DFT results

Task: estimate the r2SCAN result for Sc5As2 [C2/c].
Answer: states at the Fermi level 0.80 per eV per atom

Q: What does r2SCAN give for Sc6Rh5Sn [Immm]?
A: The states at the Fermi level is 0.40 per eV per atom.

Q: What does r2SCAN give for Ti5VC3 [C2/m]?
A: The states at the Fermi level is 0.57 per eV per atom.

Q: What does r2SCAN give for NiRhCu6 [P4/mmm]?
A: The states at the Fermi level is 0.69 per eV per atom.

Q: What does r2SCAN give for Pd6Pt2Bi [C2/m]?
A: The states at the Fermi level is 0.97 per eV per atom.

Q: What does r²SCAN+rVV10 give for ordered W0.75Mo0.25Te0.5Se0.5S [P3m1]?
A: The states at the Fermi level is 0.058 per eV per atom.

Task: estimate the r2SCAN result for CuAgAuAl [F-43m].
Answer: states at the Fermi level 0.25 per eV per atom

Task: estimate the r2SCAN result for Ba10TiRu4O20 [Fmm2].
Answer: states at the Fermi level 0.24 per eV per atom

Q: What does r2SCAN give for Y2IrPt3Ga4 [P-4m2]?
A: The states at the Fermi level is 0.57 per eV per atom.

Task: estimate the r2SCAN result for Y3Ni5Al19 [Cmcm].
Answer: states at the Fermi level 0.26 per eV per atom

Task: estimate the r2SCAN result for Ca2Au3Sn2 [R-3m].
Answer: states at the Fermi level 0.32 per eV per atom

Q: What does r2SCAN give for Ca2Au4Zn3Sn [P-4m2]?
A: The states at the Fermi level is 0.41 per eV per atom.

Task: estimate the r2SCAN result for Sc5Zn [C2/m].
Answer: states at the Fermi level 0.98 per eV per atom

Task: estimate the r2SCAN result for Sc4GaC2As [P-6m2].
Answer: states at the Fermi level 0.25 per eV per atom

Task: estimate the r2SCAN result for YbB12 (ytterbium dodecaboride) [Fm-3m].
Answer: states at the Fermi level 0.26 per eV per atom

Task: estimate the r²SCAN+rVV10 result for SrRuSb2 [P4/nmm].
Answer: states at the Fermi level 0.39 per eV per atom